DFT results

* clean Ru(0001) surface, reaction [C2H3O2]* + Ru(dmbd)(CO)3 → [C2H3O2]Ru(dmbd)(CO)2* + CO (Ru(dmbd)(CO)3 = tricarbonyl(2,3-dimethylbutadiene)ruthenium) at a full inhibitor layer of acetic acid (bound by AcOH → C2H3O2* + ½ H2; 7.6 per nm²), less one molecule per cell,, 1.57 nm² surface unit cell, gas-phase pressure of 10 Pa: transition-state theory on r²SCAN+rVV10 (remark: not checked against measurements; from a constrained structure, not a true saddle; the true top may be higher; with estimated vibrations) log10(A / s⁻¹) for the reaction from the adsorbed state at 250 °C 11.7, log10(k/s⁻¹) from the adsorbed state at 250 °C -13.2
* OH-terminated amorphous SiO2 (4.1 OH nm⁻²), reaction O-H* + Hf(MeCp)2Me(OMe) → O-Hf(MeCp)2(OMe)* + CH4 (Hf(MeCp)2Me(OMe) = methoxo(methyl)bis(methylcyclopentadienyl)hafnium) at a full inhibitor layer of trimethoxy(propyl)silane (bound by Si(nPr)(OMe)3 + H* → SiC5H13O2* + CH4O; 2.8 per nm²), 1.45 nm² surface unit cell, gas-phase pressure of 10 Pa: transition-state theory on r²SCAN+rVV10 (remark: not checked against measurements; a structure isn't fully relaxed; from a constrained structure, not a true saddle; one patch of a glass that a learned potential made; the slab has a lower form; with estimated vibrations) log10(A / s⁻¹) for the reaction from the adsorbed state at 250 °C 11.2, log10(k/s⁻¹) from the adsorbed state at 250 °C -27.9
* amorphous Al2O3 with 7.2 OH per nm², reaction EtOH → OEt* + H* (by O-H scission; EtOH = ethanol), 1.11 nm² cell, gas at 10 Pa: transition-state theory on r²SCAN+rVV10 (remark: this method missed its lab check on sticking probabilities; one patch of a glass that a learned potential made; the slab has a lower form; with estimated vibrations) log10(A / s⁻¹) for the reaction from the adsorbed state at 250 °C 12.7, log10(k/s⁻¹) from the adsorbed state at 250 °C 8.3
* W(110), with half a layer of O in threefold hollows (2×1), reaction H2 → H* + H* (with one H going to the surface's O), 1.13 nm² cell, gas at 10 Pa: transition-state theory on r²SCAN+rVV10 (remark: this method missed its lab check on barriers; a lower path may exist; with estimated vibrations) log10(A / s⁻¹) for the reaction from the adsorbed state at 250 °C 10.4, log10(k/s⁻¹) from the adsorbed state at 250 °C 2.9
* bare Cu(111), reaction Hf(NMe2)4 → Hf(NMe2)3* + NMe2* (Hf(NMe2)4 = tetrakis(dimethylamido)hafnium) at a full inhibitor layer of acetic acid (bound by AcOH → C2H3O2* + ½ H2; 6.7 per nm²), less one molecule per cell,, 1.48 nm² cell, gas at 10 Pa: transition-state theory on r²SCAN+rVV10 (remark: not checked against measurements; the inhibitors move aside, over an unknown barrier; with estimated vibrations) log10(A / s⁻¹) for the reaction from the adsorbed state at 250 °C 9.9, log10(k/s⁻¹) from the adsorbed state at 250 °C 2.9
* OH-terminated amorphous HfO2 (6.7 OH nm⁻²), reaction HfCl4 → HfCl3* + Cl* at a full inhibitor layer of benzenethiol (bound by PhSH + OH* → C6H5S* + H2O; 4.2 per nm²), less one molecule per cell,, 1.19 nm² surface unit cell, gas-phase pressure of 10 Pa: transition-state theory on r²SCAN+rVV10 (remark: not checked against measurements; one patch of a glass that a learned potential made; the top may be a constrained point on the way into the layer; with estimated vibrations) log10(A / s⁻¹) for the reaction from the adsorbed state at 250 °C 13.1, log10(k/s⁻¹) from the adsorbed state at 250 °C 4.2
* clean Mo(110) surface, reaction MoO2Cl2 → MoO2Cl2* (between the inhibitors) at a full inhibitor layer of ethanol (bound by EtOH → C2H5O* + ½ H2; 5.9 per nm²), 1.54 nm² surface unit cell, gas-phase pressure of 10 Pa: transition-state theory on r²SCAN+rVV10 (remark: not checked against measurements; from a constrained structure, not a true saddle; the adsorbed precursor is ionized, so this holds only at about one per cell; the inhibitors move aside, over an unknown barrier; the top may be a constrained point on the way into the layer; with estimated vibrations) log10(A / s⁻¹) for the reaction from the adsorbed state at 400 °C 12.2, log10(k/s⁻¹) from the adsorbed state at 400 °C 9.5
* β-Si3N4(0001) with mixed OH/NH termination (6.0 and 6.0 groups per nm², respectively), reaction AcOH → OAc* + H* (by O-H scission, opening one of the surface's Si-N bonds; AcOH = acetic acid), 1.50 nm² surface unit cell, gas-phase pressure of 10 Pa: transition-state theory on r²SCAN+rVV10 (remark: this method missed its lab check on sticking probabilities; a higher saddle may lie on the way; a lower path may exist; the slab has a lower form; with estimated vibrations) log10(A / s⁻¹) for the reaction from the adsorbed state at 250 °C 11.5, log10(k/s⁻¹) from the adsorbed state at 250 °C -5.7
* TiN(111) covered by a complete O layer continuing the N sublattice, with H on one third of the O atoms, reaction H2 → H* + H*, 0.93 nm² surface unit cell, gas-phase pressure of 10 Pa: transition-state theory on r²SCAN+rVV10 (remark: this method missed its lab check on barriers; with estimated vibrations) log10(A / s⁻¹) for the reaction from the adsorbed state at 250 °C 11.4, log10(k/s⁻¹) from the adsorbed state at 250 °C -15.1
* Si(100)-(2×1):H with one H per dimer atom, reaction Si-H* + SiH3Cl → Si-SiH3* + HCl, 1.18 nm² surface unit cell, gas-phase pressure of 10 Pa: transition-state theory on r²SCAN+rVV10 (remark: this method missed its lab check on sticking probabilities; with estimated vibrations) log10(A / s⁻¹) for the reaction from the adsorbed state at 250 °C 12.8, log10(k/s⁻¹) from the adsorbed state at 250 °C -4.4